LDA run on AgBaGaZn2 (#44) finished: calculated bandgap = 0.00 eV
DD-r2SCANH run on ordered Ge0.5Si0.5C (#115), at 8 GPa finished: calculated bandgap = 2.56 eV
HSE run on AgAlSTe (#24) finished: calculated bandgap = 1.93 eV
HSE run on Ge2SeTe (R3m) finished: calculated bandgap = 0.45 eV
HSE run on Be2STe3Zn2 (#25) finished: calculated bandgap = 2.33 eV
r2SCAN+SOC run on TaTiCo (Ima2) finished: calculated bandgap = 0.00 eV
r2SCAN+SOC run on NiAg2 (I4/mmm) finished: calculated bandgap = 0.00 eV
BEEF-vdW run on S4ScY (#2) finished: calculated bandgap = 1.71 eV
BLYP run on Nb4Ti (#166) finished: calculated bandgap = 0.00 eV
HISS run on BaO6Sb2 (#55) finished: calculated bandgap = 3.85 eV
DD-r2SCANH run on SeO2 (Pmc21), +3% uniaxial strain along [010] finished: calculated bandgap = 6.49 eV
r2SCAN+rVV10 run on W4CuAgAl6 (C2/m) finished: calculated bandgap = 0.00 eV
vdW-DF-C09 run on HfSiW (#46) finished: calculated bandgap = 0.00 eV
GGA-PBEsol run on Na2Li2SSe (P4mm) finished: calculated bandgap = 2.68 eV
HSE run on MgHg3Te4 (P-43m) finished: calculated bandgap = 0.70 eV
sX-LDA run on FeIrTaZn (#216) (remark: doubtful) finished: calculated bandgap = 0.94 eV